Calculated properties

The (111) surface of L12 MnPt3 (Pm-3m) (11.2 Å film) was studied in PBEsol, where its spin polarization near the Fermi level equals 9.54 % and its maximum spin magnetic moment on a single atom equals 3.911 Bohr magnetons.
C1b MnPtSb was studied in r2SCAN (remark: doubtful: the average over energy may be far from the value at the Fermi level itself, and can even change the other way), where its spin polarization near the Fermi level equals 43.80 %.
Within PBEsol, the (110) surface of L10 NiFe (P4/mmm) (10.5 Å film) (remark: doubtful) is found to have a spin polarization near the Fermi level of -60.18 %.
CoFe(11-20) surface (P-6m2, No. 187) (thickness t = 3.7 Å) was studied in PBE (remark: not the ground state; doubtful), where its spin polarization near the Fermi level equals -62.11 %.
A neutral Ni vacancy in Ni (Fm-3m) (27-atom cell) was studied in PBE (remark: doubtful: the average over energy may be far from the value at the Fermi level itself, and can even change the other way), where its spin polarization near the Fermi level equals -68.67 %.
Cr replacing Mn (Cr_Mn) in MnAu (Pm-3m, No. 221) (on 1 of 16 sublattice sites) was studied in PBEsol (remark: not the ground state), where its spin polarization near the Fermi level equals -40.71 % and its maximum spin magnetic moment on a single atom equals 3.823 Bohr magnetons.
A (111) film of Au (about 9 Å thick, with Fe for the outermost Au) was studied in PBE, where its spin polarization near the Fermi level equals -53.75 % and its maximum spin magnetic moment on a single atom equals 3.181 Bohr magnetons.
Within PBEsol, a neutral Fe-on-Al antisite defect (Fe_Al) in L21 Co2FeAl (32-atom host supercell) (remark: doubtful: the average over energy may be far from the value at the Fermi level itself, and can even change the other way) is found to have a spin polarization near the Fermi level of -12.08 %.
Within PBEsol, L12 Fe3Pt(111) surface (Pm-3m, No. 221) (thickness t = 8.5 Å) is found to have a spin polarization near the Fermi level of -60.18 % and a maximum spin magnetic moment on a single atom of 2.782 Bohr magnetons.
Within optB86b-vdW, an ultrathin sheet of AlVSe4 (P2/m, No. 10) (thickness of 2 layers) is found to have a spin polarization near the Fermi level of 29.82 % and a maximum spin magnetic moment on a single atom of 0.187 Bohr magnetons.
RhCo(11-20) surface (P-6m2, No. 187) (thickness t = 9.2 Å) was studied in PBEsol, where its spin polarization near the Fermi level equals -37.00 % and its maximum spin magnetic moment on a single atom equals 2.104 Bohr magnetons.
Within r²SCAN+D3(BJ), Br replacing Te (Br_Te) (site 1 of 3) in MoVSeTe3 (P3m1, No. 156) (on 1 of 12 sublattice sites) is found to have a spin polarization near the Fermi level of 35.07 %, a total spin magnetic moment of the cell of 4.971 Bohr magnetons and a maximum spin magnetic moment on a single atom of 1.378 Bohr magnetons.
Within PBEsol, fct iron platinum(110) surface (thickness t = 9.5 Å) (remark: doubtful) is found to have a spin polarization near the Fermi level of -51.05 %.
Within PBEsol, Zr substituting for Nb in NbCo2Ni (P4/mmm) (12.5% Zr) (remark: doubtful: the average over energy may be far from the value at the Fermi level itself, and can even change the other way) is found to have a spin polarization near the Fermi level of -36.06 %.
Within WC, the (001) surface of Cu2MnSn (Cmcm) (8.6 Å film) (remark: doubtful) is found to have a spin polarization near the Fermi level of -14.92 %.
Within PBEsol, the (100) surface of NiCu (C2/m) (16.2 Å film) (remark: doubtful) is found to have a spin polarization near the Fermi level of -30.38 %.
Within PBEsol, CoPd(11-20) surface (R-3m, No. 166) (thickness t = 9.2 Å) (remark: doubtful) is found to have a spin polarization near the Fermi level of -69.05 %.
Within LDA, Fe2PtPd(110) surface (Pmmm, No. 47) (thickness t = 6.5 Å) (remark: doubtful) is found to have a spin polarization near the Fermi level of -59.01 %.
A (111)-oriented film of Ni3Fe (approx. thickness 10 Å, Pt instead of the outermost Ni) was studied in LDA (VWN) (remark: doubtful), where its spin polarization near the Fermi level equals -48.96 %.
An ultrathin sheet of TiCrTe4 (C2/m, No. 12) (thickness of 2 layers) was studied in LDA (remark: doubtful), where its spin polarization near the Fermi level equals 32.02 %.
Within PBE, a (001)-oriented film of silver (approx. thickness 10 Å, Ir instead of the outermost Ag) is found to have a spin polarization near the Fermi level of -55.06 % and a maximum spin magnetic moment on a single atom of 1.203 Bohr magnetons.
Within PBE, Heusler TiCo2Sn (Fm-3m) (remark: doubtful: the average over energy may be far from the value at the Fermi level itself, and can even change the other way) is found to have a spin polarization near the Fermi level of 78.02 %.
CoCu(11-20) surface (P-6m2, No. 187) (thickness t = 4.9 Å) was studied in PBE (remark: doubtful), where its spin polarization near the Fermi level equals -65.52 %.
Within PBEsol, MgMnGe(001) surface (P4/nmm, No. 129) (thickness t = 6.4 Å) (remark: doubtful) is found to have a spin polarization near the Fermi level of -39.74 %.
bcc iron(001) surface (thickness t = 9.9 Å) was studied in PBE, where its spin polarization near the Fermi level equals -24.43 % and its maximum spin magnetic moment on a single atom equals 2.972 Bohr magnetons.
Ni2Cu3(001) surface (Immm, No. 71) (thickness t = 19.0 Å) was studied in PBE (remark: doubtful), where its spin polarization near the Fermi level equals -48.32 %.
Within PBE, Ti replacing Nb (Ti_Nb) in D019 NbCo3 (on 1 of 6 sublattice sites) (remark: doubtful) is found to have a spin polarization near the Fermi level of -44.31 %, a total spin magnetic moment of the cell of 11.31 Bohr magnetons and a maximum spin magnetic moment on a single atom of 0.830 Bohr magnetons.
The (001) surface of orthorhombic CoTe2 (Pnnm) (7.8 Å film) was studied in PBE, where its spin polarization near the Fermi level equals -25.64 %.
L12 Fe3Ni was studied in PBEsol (remark: doubtful), where its spin polarization near the Fermi level equals -19.43 %.